[r2SCAN] amorphous Ga-Zn mixed oxide with a molar Ga-to-Zn ratio of 2:1, Ga atom (neighbours O at 1.82, 1.86 and 1.87 Å; nearest metal Ga at 2.80 Å; 1.78 Å from the defect) at an O vacancy holding one H (charge 0; as H on metal; the missing O was bonded to 2 Ga and 1 Zn; nearest metals Ga at 1.6 Å, Ga at 1.8 Å, Zn at 2.1 Å, Ga at 3.2 Å and Ga at 3.3 Å) (remark: not checked against measurements; a learned potential made the glass; this method's Ga and In couplings were 30 to 70% too small in two measured radicals; the isotropic part lacks core polarization; this form is never the stable one in HSE06): ⁶⁹Ga Fermi-contact hyperfine constant = 800 MHz, ⁶⁹Ga hyperfine tensor principal component with the smallest absolute value = 747 MHz, principal ⁶⁹Ga hyperfine coupling constant of intermediate magnitude = 749 MHz, ⁶⁹Ga hyperfine tensor eigenvalue of greatest magnitude = 903 MHz
[LAK on r2SCAN geometries] a-Ga₂O₃, Ga atom (neighbours O at 1.89, 1.91, 1.92, 1.97 and 2.07 Å; nearest metal Ga at 2.86 Å; 4.48 Å from the defect) at an O vacancy (charge +1; the missing O was bonded to 3 Ga; nearest metals Ga at 1.8 Å, Ga at 2.1 Å, Ga at 3.0 Å, Ga at 3.2 Å and Ga at 3.3 Å) (remark: not checked against measurements; a learned potential made the glass; the isotropic part lacks core polarization; this form is never the stable one in HSE06): ⁶⁹Ga Fermi-contact hyperfine constant = 22.2 MHz, ⁶⁹Ga hyperfine tensor principal component with the smallest absolute value = 21.2 MHz, principal ⁶⁹Ga hyperfine coupling constant of intermediate magnitude = 21.3 MHz, ⁶⁹Ga hyperfine tensor eigenvalue of greatest magnitude = 24.2 MHz
[LAK on r2SCAN geometries] amorphous Ga-Zn mixed oxide with a molar Ga-to-Zn ratio of 1:1, Ga atom (neighbours O at 1.80, 1.82 and 1.84 Å; nearest metal Zn at 2.77 Å; 1.89 Å from the defect) with the most spin in its sphere at an O vacancy (charge +1; the missing O was bonded to 2 Ga and 2 Zn; nearest metals Ga at 1.9 Å, Zn at 1.9 Å, Zn at 2.5 Å, Zn at 3.0 Å and Ga at 3.1 Å) (remark: not checked against measurements; a learned potential made the glass; the isotropic part lacks core polarization; this form is never the stable one in HSE06): ⁶⁹Ga Fermi-contact hyperfine constant = 945 MHz, ⁶⁹Ga hyperfine tensor principal component with the smallest absolute value = 894 MHz, principal ⁶⁹Ga hyperfine coupling constant of intermediate magnitude = 896 MHz, ⁶⁹Ga hyperfine tensor eigenvalue of greatest magnitude = 1046 MHz
[r2SCAN] amorphous In-Ga-Zn-O (In:Ga:Zn = 3:2:1), Ga atom (neighbours O at 1.85, 1.86 and 1.86 Å; nearest metal In at 2.89 Å; 1.96 Å from the defect) with the most spin in its sphere at an O vacancy holding one H (charge 0; as H on metal; the missing O was bonded to 1 In, 2 Ga and 1 Zn; nearest metals In at 1.8 Å, Ga at 2.0 Å, Zn at 2.2 Å, Ga at 2.5 Å and Ga at 3.5 Å) (remark: not checked against measurements; a learned potential made the glass; it may ionize in a larger cell; this method's Ga and In couplings were 30 to 70% too small in two measured radicals; the isotropic part lacks core polarization; this form is never the stable one in HSE06): ⁶⁹Ga Fermi-contact hyperfine constant = 1207 MHz, ⁶⁹Ga hyperfine tensor principal component with the smallest absolute value = 1157 MHz, principal ⁶⁹Ga hyperfine coupling constant of intermediate magnitude = 1159 MHz, ⁶⁹Ga hyperfine tensor eigenvalue of greatest magnitude = 1305 MHz
[r2SCAN] amorphous InGaZnO4, Ga atom (neighbours O at 1.82, 1.83, 1.85 and 1.91 Å; nearest metal In at 2.92 Å; 2.92 Å from the defect) at interstitial H (charge 0; as H on metal; nearest metals Zn at 1.7 Å, Zn at 2.7 Å, Zn at 2.8 Å, Ga at 2.9 Å and Zn at 3.0 Å) (remark: a learned potential made the glass; this method's Ga and In couplings were 30 to 70% too small in two measured radicals; the isotropic part lacks core polarization; this form is never the stable one in HSE06): ⁶⁹Ga Fermi-contact hyperfine constant = -16.4 MHz, ⁶⁹Ga hyperfine tensor principal component with the smallest absolute value = -15.6 MHz, principal ⁶⁹Ga hyperfine coupling constant of intermediate magnitude = -16.6 MHz, ⁶⁹Ga hyperfine tensor eigenvalue of greatest magnitude = -17.0 MHz
[HSE06 on r2SCAN geometries] amorphous In-Ga-Zn-O (In:Ga:Zn = 1:1:2), Ga atom (neighbours O at 1.84, 1.85, 1.85 and 1.89 Å; nearest metal Ga at 3.14 Å; 2.69 Å from the defect) at interstitial H (charge 0; as H on metal; nearest metals Zn at 1.7 Å, Zn at 2.3 Å, In at 2.7 Å, Ga at 2.7 Å and Zn at 3.0 Å) (remark: a learned potential made the glass; this method's Ga and In couplings were 30 to 70% too small in two measured radicals; the isotropic part lacks core polarization; this form is never the stable one in HSE06): ⁶⁹Ga Fermi-contact hyperfine constant = -25.0 MHz, ⁶⁹Ga hyperfine tensor principal component with the smallest absolute value = -24.5 MHz, principal ⁶⁹Ga hyperfine coupling constant of intermediate magnitude = -25.1 MHz, ⁶⁹Ga hyperfine tensor eigenvalue of greatest magnitude = -25.3 MHz
[HSE06 on r2SCAN geometries] amorphous In-Ga mixed oxide with a molar In-to-Ga ratio of 1:5, Ga atom (neighbours O at 1.81, 1.86 and 1.87 Å; nearest metal Ga at 2.69 Å; 1.21 Å from the defect) at an O vacancy (charge +1; the missing O was bonded to 3 Ga; nearest metals Ga at 1.2 Å, Ga at 1.8 Å, Ga at 3.3 Å, Ga at 3.6 Å and Ga at 3.6 Å) (remark: not checked against measurements; a learned potential made the glass; this method's Ga and In couplings were 30 to 70% too small in two measured radicals; the isotropic part lacks core polarization; this form is never the stable one in HSE06): ⁶⁹Ga Fermi-contact hyperfine constant = 1188 MHz, ⁶⁹Ga hyperfine tensor principal component with the smallest absolute value = 1141 MHz, principal ⁶⁹Ga hyperfine coupling constant of intermediate magnitude = 1146 MHz, ⁶⁹Ga hyperfine tensor eigenvalue of greatest magnitude = 1277 MHz
[r2SCAN] amorphous Ga-Zn mixed oxide with a molar Ga-to-Zn ratio of 5:1, Ga atom (neighbours O at 1.89, 1.93, 1.94, 1.99 and 2.06 Å; nearest metal Zn at 2.69 Å; 3.8 Å from the defect) at an O vacancy (charge +1; the missing O was bonded to 3 Ga; nearest metals Ga at 1.6 Å, Ga at 1.7 Å, Ga at 2.6 Å, Ga at 3.3 Å and Ga at 3.4 Å) (remark: not checked against measurements; a learned potential made the glass; the structure isn't a minimum in HSE06; this method's Ga and In couplings were 30 to 70% too small in two measured radicals; the isotropic part lacks core polarization; this form is never the stable one in HSE06): ⁶⁹Ga Fermi-contact hyperfine constant = -11.9 MHz, ⁶⁹Ga hyperfine tensor principal component with the smallest absolute value = -11.5 MHz, principal ⁶⁹Ga hyperfine coupling constant of intermediate magnitude = -12.0 MHz, ⁶⁹Ga hyperfine tensor eigenvalue of greatest magnitude = -12.2 MHz